DFT results

compound	symmetry	method	net spin moment [Bohr magnetons per atom]
Cu₂GeTeS₂	Cc	r2SCAN	0.00
AlGe	F-43m	r2SCAN	0.00
Cu2InAlTe4	I-4	r2SCAN	0.00
LiNb3O8	P21/c	r2SCAN	0.00